| compound | space group | system | method | E$_f$ [eV] |
|---|---|---|---|---|
| monoclinic Hf$_4$NbCN$_4$ | Cm | V$_\text{N}^{0}$ (site 4 of 4), vs. pure elements, 30 atoms/cell | SevenNet-0 (machine-learned potential) | 3.5 |